With HSEsol, we obtain for tetragonal GePtO4 in I41md, No. 109 an average volume per atom of 10 Å^3/atom.
With r2SCAN-L, we obtain for orthorhombic Sc2Pd2AgAu in Amm2, No. 38 a calculated Eg of 0.0 eV.
Calculations on rhombohedral AuAgBr6 in R-3, No. 148 with DFT (PBEsol) yield a formation energy from the elements of -0.2 eV atom⁻¹.
With DFT (r2SCAN), we obtain for orthorhombic Hf3NbCN3 in Amm2, No. 38 a ρ of 12.20 g/cm3, an average nearest-neighbor distance of 2.232 Å, an a of 3.200 Å, a lattice constant b of 6.408 Å, a c of 9.059 Å and a mean bond length between the Nb site and its 6 nearest neighbours of 2.285 Å.